DFT results

* monoclinic zirconia (P21/c, monoclinic), gallium-on-zirconium substitution paired with a nitrogen-on-oxygen substitution, charge +1, spin 1/2, on the O site with 3 Zr at a mean 2.09 Å, about C1 symmetry, nucleus: Zr with 7 O at 2.01 to 2.38 Å and 1 N at 2.95 Å, 2.95 Å from the atom with the most spin: HSE06 (remark: this charge is never the stable one; the isotropic part is numerically unsure by about 3 MHz; the isotropic part lacks core polarization) smallest-magnitude principal value of the ⁹¹Zr hyperfine tensor -2.67 MHz, intermediate-magnitude principal value of the ⁹¹Zr hyperfine tensor -2.87 MHz, largest-magnitude principal value of the ⁹¹Zr hyperfine tensor -7.86 MHz